First-principles data

* 4H-SiC [P6$_{3}$mc, hexagonal], Cr substituting for Si (CrSi), 4H polytype, charge +1, spin 1/2, on the hexagonal site of Si, about C1 symmetry, nucleus: Si with 4 C at 1.87 to 1.91 Å, 3.11 Å from the atom with the most spin: PBEsol on HSE06 geometries Voronoi spin population of the atom 0.013 electrons
* zinc blende SiGe, P substituting for Ge complexed with a vacancy on the Si sublattice (PGe–VSi), an ordered alloy, charge -1, spin 1, about C3v symmetry, nucleus: Si with 4 Ge at 2.40 to 2.43 Å, 2.43 Å from the atom with the most spin, mean of 6 alike: DFT-HSE06 (remark: the ground state is unsure) Voronoi spin population of the atom 0.061 electrons, l = 0 projected spin population in the atom's PAW sphere 0.004 electrons, PAW-sphere p spin population of the atom 0.018 electrons, d-orbital spin population in the atom's PAW sphere 0.003 electrons
* diamond cubic Si, B at a substitutional site complexed with Mn in an interstitial position (B$_{Si}$–Mn$_{i}$), charge +1, spin 5/2, about C3v symmetry, nucleus: Si with 4 Si at 2.36 to 2.42 Å and 1 Mn at 2.82 Å, 2.82 Å from the atom with the most spin, mean of 3 alike: r2SCAN on HSE06 geometries Voronoi spin population of the atom 0.042 electrons
* Si$_{2}$N$_{2}$O [Cmc2$_{1}$, orthorhombic], O-on-N antisite (ON), charge -2, spin 1/2, about C1 symmetry, nucleus: Si with 2 O at 1.71 to 1.75 Å and 2 N at 1.75 to 1.81 Å, 2.83 Å from the atom with the most spin: DD-PBE0 on HSE06 geometries (remark: this charge is never the stable one) Voronoi spin population of the atom 0.188 electrons
* monoclinic HfO$_{2}$ [P2$_{1}$/c, monoclinic], In substituting for Hf complexed with a vacancy on the O sublattice (InHf–VO), charge -2, spin 1/2, on the O site with 3 Hf at a mean 2.08 Å, about C1 symmetry, nucleus: Hf with 7 O at 2.05 to 2.23 Å, 3.42 Å from the atom with the most spin: r2SCAN on HSE06 geometries Voronoi spin population of the atom 0.015 electrons
* beta-Si$_{3}$N$_{4}$, Si-on-N antisite complexed with H in an interstitial position (Si$_{N}$–H$_{i}$), charge +1, spin 1/2, on the N site with 3 Si at a mean 1.74 Å, about Cs symmetry, nucleus: Si with 3 N at 1.72 to 1.75 Å and 1 Si at 2.19 Å, 2.19 Å from the atom with the most spin, mean of 2 alike: DFT-HSE06 (remark: this charge is never the stable one) Voronoi spin population of the atom 0.032 electrons, l = 0 projected spin population in the atom's PAW sphere 0.003 electrons, PAW-sphere p spin population of the atom 0.009 electrons, d-orbital spin population in the atom's PAW sphere 0.004 electrons
* rutile SnO$_{2}$, Mg substituting for Sn (MgSn), charge +1, spin 3/2, about Cs symmetry, nucleus: Sn with 6 O at 2.02 to 2.08 Å, 4.26 Å from the atom with the most spin, mean of 2 alike: DD-PBE0 on HSE06 geometries (remark: a lower, rearranged state exists; the ground state is unsure) Voronoi spin population of the atom -0.001 electrons
* HfZrO4 [Pc], Si on Hf's site, polar orthorhombic phase, Hf and Zr in alternate (001) planes, charge +1, spin 1/2, about C1 symmetry, nucleus: Hf with 7 O at 2.08 to 2.22 Å, 3.49 Å from the atom with the most spin: PBEsol on HSE06 geometries Voronoi spin population of the atom -0.001 electrons
* low quartz (SiO$_{2}$), interstitial O complexed with interstitial O (O$_{i}$–O$_{i}$), charge -1, spin 1/2, about C1 symmetry, nucleus: Si with 5 O at 1.63 to 1.97 Å, 2.72 Å from the atom with the most spin: DFT-HSE06 Voronoi spin population of the atom -0.001 electrons, l = 0 projected spin population in the atom's PAW sphere -0.001 electrons, PAW-sphere p spin population of the atom -0.001 electrons